{"formula": "Ga3TeS2", "case": "2D form, in-plane uniaxial ε = +1.5%, ⊥ shortest lattice translation", "xc": "HSE06@PBE", "IP [eV]": 6.05}
{"formula": "HfTiS2Se2", "case": "2D form, uniaxial strain εxx = +1.5%, x ∥ shortest lattice vector", "xc": "DFT-r2SCAN", "IP [eV]": 5.90}
{"formula": "ordered Sn0.5Ge0.5Se", "case": "2D form, biaxially strained in plane by +1.5%", "xc": "DFT-HSE06", "IP [eV]": 5.28}
{"formula": "AgBP2S6", "case": "sheet", "xc": "DFT-PBE", "IP [eV]": 5.75}
{"formula": "Sc2BiSbSe4Te2", "case": "2D form, biaxially strained in plane by +2%", "xc": "DFT-HSE06", "remark": "doubtful", "IP [eV]": 5.02}
{"formula": "ordered MoS1.5Se0.5", "case": "2D form, biaxially strained in plane by +0.5%", "xc": "vdW-DF-cx", "remark": "doubtful", "IP [eV]": 6.09}
{"formula": "SnMgO2", "case": "2D form, in the unit cell of SnCdO2", "xc": "PW91", "remark": "doubtful", "IP [eV]": 4.25}
{"formula": "BiSbGa2Te6", "case": "2D form, biaxially strained in plane by +3%", "xc": "HSE06@PBE", "remark": "doubtful", "IP [eV]": 5.40}
{"formula": "VReS4", "case": "2D form, in the unit cell of MoReS4", "xc": "DFT-PBE", "IP [eV]": 5.58}
{"formula": "NiCl2", "case": "sheet, on the lattice of ZnCl2", "xc": "DFT-HSE06", "IP [eV]": 8.22}
{"formula": "SnO", "case": "2D form", "xc": "DFT-PBEsol", "IP [eV]": 5.51}
{"formula": "ordered In0.5Ga0.5S", "case": "2D form, biaxially strained in plane by +3%", "xc": "PBEsol+SOC", "remark": "doubtful", "IP [eV]": 6.32}
{"formula": "WMoSe4", "case": "sheet", "xc": "PBE0", "IP [eV]": 5.97}
{"formula": "GeSb2Se4", "case": "2D form", "xc": "revPBE", "remark": "doubtful", "IP [eV]": 5.61}
{"formula": "MnBi2Te4", "case": "sheet, +0.8% biaxial strain in its plane", "xc": "PBE+U", "IP [eV]": 4.92}
{"formula": "ZrSe2", "case": "2D form", "xc": "DFT-r2SCAN", "IP [eV]": 6.01}
{"formula": "GeS2", "case": "2D form, in-plane uniaxial ε = -1.5%, ⊥ shortest lattice translation", "xc": "DFT-PBEsol", "IP [eV]": 5.44}
{"formula": "CoBr2", "case": "2D form", "xc": "DFT-HSE06", "IP [eV]": 7.11}
{"formula": "TlI", "case": "2D form", "xc": "SCAN", "IP [eV]": 5.50}
{"formula": "PbI2", "case": "2D form", "xc": "DFT-r2SCAN", "IP [eV]": 6.70}
{"formula": "MnBr2", "case": "2D form, in the unit cell of MnCl2", "xc": "DFT-HSE06", "IP [eV]": 6.98}
{"formula": "AsI3", "case": "2D form", "xc": "DFT (LDA)", "IP [eV]": 6.21}
{"formula": "ZrPtS2Se2", "case": "2D form", "xc": "DFT-PBEsol", "remark": "doubtful", "IP [eV]": 5.82}
{"formula": "In3GaTe2Se2", "case": "2D form", "xc": "SCAN", "remark": "doubtful", "IP [eV]": 5.83}